{"formula": "MgO", "case": "substitutional Cd on the Mg site, charge +1, spin 1/2, about D2h symmetry, nucleus: Mg with 6 O at 2.05 to 2.12 Å, 2.12 Å from the atom with the most spin, mean of 2 alike", "xc": "DD-PBE0 on HSE06 geometries", "e²qQ/h for ²⁵Mg [MHz]": 1.99, "N↑ − N↓ in the atom's Voronoi cell [electrons]": 0.005}